First-principles data

Compound; Space group; Method; Unscreened plasma frequency [eV]; Fermi velocity v_F (rms) [×10⁵ m/s]; ρ_0λ product [×10⁻¹⁶ Ω m²]; Smallest principal plasma frequency [eV]; Maximum plasma energy ħω_p [eV]; Resistivity–mean free path product along the best axis [×10⁻¹⁶ Ω m²]
hexagonal Dy5Ge3C; P63/mcm; r²SCAN; 1.92; 2.06; 30.6; 1.13; 2.92; 14.4
tetragonal Hf5Mn4Rh; P4/mmm; r²SCAN; 2.81; 2.57; 17.7; 1.27; 3.32; 12.7